Computed values

Calculations on an InxGa1−xP (x = 0.25)/Ge heterostructure, strained to Ge (110) with HSE06 + SOC yield a band offset VBM(first layer) − VBM(second layer) of -0.956 eV, a theoretical band gap Eg of the first layer of 1.904 eV and a theoretical band gap Eg of the second layer of 0.716 eV.
With r2SCAN+rVV10, we obtain for the hexagonal Nb4AlC3 (0001)/rhombohedral Al2O3 (0001) interface a shortest interatomic distance across the interface of 2.61 Å and an interface dipole barrier of 1.12 eV.
Calculations on Al2O3 with a crystalline Ta3HfN4 overlayer, interfacial oxygen 7 nm⁻² with r2SCAN with HSE06 band edges (remark: a learned potential made the glass; doubtful) yield a φBp of 3.277 eV.
With r2SCAN+rVV10 with HSE06 band edges, we obtain for the α-Pt2Si (100)/antifluorite Mg2Si (111) contact (remark: this method failed a lab check: a barrier's change between two metals on one substrate) a φBn of 0.09 eV and a φBp of 0.45 eV.
With r2SCAN+rVV10 with HSE06 band edges, we obtain for single-layer MoTe2 on an Au (110) electrode (remark: this method failed a lab check: a barrier's change between two contacts, against spectra) a φBn of 0.548 eV and a φBp of 0.828 eV.
Calculations on HfSiO4 with a Zr3Nb overlayer with DFT (r2SCAN) (remark: a learned potential made the glass; this method failed a lab check: effective work function on HfO₂) yield an effective metal work function of 3.901 eV.
Calculations on the Ti (0001)–Nb2C (0001) interface with r2SCAN+rVV10 yield a metal–substrate distance of 2.44 Å.
Calculations on Fe solute in Cu at 450 K with DFT (r2SCAN) yield a grain-boundary segregation free energy ΔG_seg of -0.131 eV, a grain boundary segregation energy for the lowest-energy site of -0.138 eV and a lattice volume expansion per solute atom of 1.298 Å^3.